{"compound": "ScGaAlN3", "space_group": "P3m1", "method": "DFT-PBEsol", "mean electron mass [electron masses]": 0.46}
{"compound": "cubic aluminum arsenide", "system": "+0.5% uniaxial strain along [001]", "method": "DFT-r2SCAN", "remark": "doubtful", "mean electron mass [electron masses]": 0.32, "lab value": "unstrained AlAs (F-43m): electron mass = 0.35 m_e (density-of-states, approximate)"}
{"compound": "Sr2ClF3", "space_group": "Pn-3m", "method": "DFT-PBEsol", "mean electron mass [electron masses]": 0.50}
{"compound": "lithium arsenide", "space_group": "Fm-3m", "system": "on the lattice of Li3Sb", "method": "DFT-PBE", "mean electron mass [electron masses]": 0.39}
{"compound": "BaMg2Sb2", "space_group": "P-3m1", "system": "at 3 GPa", "method": "LDA (VWN)", "mean electron mass [electron masses]": 0.31}
{"compound": "AlB2N2P", "space_group": "I-4m2", "system": "+2.4% biaxial strain in the (001) plane", "method": "DFT-PBEsol", "mean electron mass [electron masses]": 0.35}
{"compound": "NaNCO", "space_group": "R3m", "method": "vdW-DF-C09", "mean electron mass [electron masses]": 0.61}
{"compound": "rock-salt calcium selenide", "space_group": "Fm-3m", "method": "DFT-PBE", "mean electron mass [electron masses]": 0.38}
{"compound": "cesium hexafluoroniobate", "space_group": "R-3", "method": "revPBE", "remark": "doubtful", "mean electron mass [electron masses]": 7.07}
{"compound": "Al2GaN3", "space_group": "I4/mmm", "method": "DFT-PBEsol", "mean electron mass [electron masses]": 0.45}
{"compound": "Na2LiCo3O6", "space_group": "C2/m", "method": "DFT-PBEsol", "remark": "doubtful", "mean electron mass [electron masses]": 1.21}
{"compound": "cubic lithium antimonide", "system": "-0.8% biaxial strain in the (001) plane", "method": "DFT (LDA)", "mean electron mass [electron masses]": 0.38}
{"compound": "antifluorite lithium telluride", "method": "vdW-DF", "mean electron mass [electron masses]": 0.27}
{"compound": "K7NaO4", "space_group": "P-43m", "method": "DFT-PBE", "mean electron mass [electron masses]": 0.39}
{"compound": "CuAu-I Ga0.5Al0.5As", "system": "+0.8% uniaxial strain along [001]", "method": "AM05", "remark": "doubtful", "mean electron mass [electron masses]": 0.08}
{"compound": "TlYS2", "space_group": "R-3m", "system": "on the lattice of KYS2", "method": "DFT-PBE", "mean electron mass [electron masses]": 0.72}